tetragonal Mg₄Sc₆HfZr (I4/mmm, tetragonal) / DFT (r2SCAN) / formation energy: -0.04 eV/atom
tetragonal AcOBr (P4/nmm, tetragonal), (100) surface plane, slab thickness = 4.3 Å / DFT (r2SCAN) / electron affinity: 2.13 eV
trigonal HfPtTe₄ (P3̄m1, trigonal), V(Te)⁰ (next to 3 Hf), calculated in a cell of 24 atoms / HISS / electronic DOS in a window of about ±0.4 eV centered on the Fermi energy: 0.162 states/eV per atom
orthorhombic Co₃NiSiGe (Pmn2₁, orthorhombic), Ni(Co)⁰ (next to 5 Co, 3 Ge, 3 Ni and 2 Si), 24-atom supercell, referenced to the pure elements / DFT (PBEsol) / E_form: -0.16 eV
WN2 (Fd-3m), Se substituting for N, 1 in 16 / MS0 / calculated largest energy gap near the Fermi level: 0.939 eV / calculated energy of the lowest unoccupied state relative to the highest occupied state: 0.000 eV
NbW₂S₅Te, V(W)⁰ (next to 4 S and 2 Te) in a sheet, 27-atom supercell, referenced to the pure elements / DFT (r2SCAN) / E_form: 4.52 eV
orthorhombic InGa₂As₂Sb (Imm2, orthorhombic) / DFT (PBEsol) / wavenumber of the lowest-lying optical phonon at the Brillouin zone centre (negative if imaginary): 45.17 cm^-1
tetragonal NbGa (I4₁/amd, tetragonal), (001) surface plane, slab thickness = 14.8 Å / DFT (PBEsol) / WF: 4.07 eV
tetragonal ScRhPt₂ (P4/mmm, tetragonal), Pt(Sc)⁰, 32-atom supercell, referenced to the pure elements / SOGGA11 / E_form: 3.60 eV
tetragonal Sc₃PtNi₂ (P4/mmm, tetragonal), Zr(Sc) (8-fold site), sublattice concentration 1/12 / PET-OMAD-S (machine-learned potential) / substitutional energy: 0.17 eV
Zr2AgIn (P4/mmm) / DFT (r2SCAN) / a: 3.138 Å / c: 8.450 Å / crystallographic density Dx: 8.087 g/cm3 / ⟨dNN⟩: 3.037 Å / shortest nearest-neighbor distance: 3.010 Å
Sr2Ca2SO3 (Imm2) / DFT (PBEsol) (remark: doubtful: the cell and its end members may not have kept one structure) / E_mix (ref. SrCaO₂ and SrCaS₂, both I41/amd): 162.8 meV atom⁻¹